Within r2SCAN+rVV10, the etch step (*O)3SiF + HF(g) → (*O)2SiF2 + *OH (HF breaking the Si-O back bond, with a neighbouring group of the surface as the proton's relay) on amorphous SiO2 with 1.4 × 10¹⁴ free OH groups/cm² (fourfold-coordinated Si, initially 1.58 Å from F and 1.63/1.63/1.65 Å from its O neighbors, 1.63 Å bond dissociates, 1.45 nm² simulation cell) (remark: one patch of a glass that a learned potential made; one site of one small amorphous model; the surface is metastable, as it has a lower form) is found to have a ZPE correction to E_ads (before reaction) of 0.09 eV.